Calculated properties

compound  symmetry  case  theory  remark  ΔH_f [eV atom⁻¹]  experiment
Ga3 N7 Sc3 Y1  I4mm  -  r²SCAN+rVV10  doubtful: it includes the strain energy of another functional's geometry  -1.33  -
Bi2 Cu1 O6 Ti1  P4mm  -  LDA  doubtful: it includes the strain energy of another functional's geometry  -1.87  -
Ag1 O3 Sc1  Pm-3m  -  PBEsol  -  -0.89  -
Cl1 N2 P1 Ta2  Pc  -  LDA  doubtful: it includes the strain energy of another functional's geometry  -0.99  -
Co1 Ge1 Ni3 Si3  Pm  -  LAK  doubtful: it includes the strain energy of another functional's geometry  -0.23  -
Ba3 Hf2 O9 Zr1  P4/mmm  -  SevenNet-0 (machine-learned potential)  -  -3.37  -
CaF2-type AuIn2  -  -  PBE+D3(BJ)  -  -0.20  formation enthalpy -18 kcal/mol (298.15 K)
C5 Ge2 Si6 Sn1  R3m  -  LDA  doubtful: it includes the strain energy of another functional's geometry  0.25  -
Pt1 Se3 Te1 Zn3  P4/mmm  -  RPBE  -  -0.22  -
BAl6PAs6  Imm2  -  WC  doubtful: it includes the strain energy of another functional's geometry  -0.34  -
In2Al2P3Sb  Amm2  Imm2 order  PW91  doubtful: it includes the strain energy of another functional's geometry  -0.32  -
O6 Pb1 Sr1 Ti2  I-42m  -  r²SCAN+rVV10  doubtful: it includes the strain energy of another functional's geometry  -3.10  -
F7 Na2 Ni1 V1  Imma  -  PBE+U  -  -2.94  -
Ga6PAs4Sb  R3  -  PET-OMAD-S (machine-learned potential)  -  -0.28  -
Mo1 N1  C2/m  -  PET-OMAD-S (machine-learned potential)  doubtful: it includes the strain energy of another functional's geometry  -0.35  Mo1 N1 (phase not stated): formation enthalpy -70 kJ/mol
O6 Ti1 Zr2  Immm  -  SevenNet-0 (machine-learned potential)  -  -3.14  -